r2SCAN on r2SCAN+rVV10 geometries predicts that a surface Hf atom (bonded to 6 O, and to F of the adsorbate; 1.6 Å below the adsorbate-free surface's top heavy atom; one of 2 alike) beside intact adsorbed WF6 on hydroxylated monoclinic HfO2(-111) surface (2.3 terminal OH/nm², 2.3 bridging OH/nm²) (surface coverage 0.76 nm⁻²) has a ground-state QTAIM charge of Hf of 2.69 e and a net Bader charge of the core-ionized hafnium atom, core-hole charge included of 2.86 e.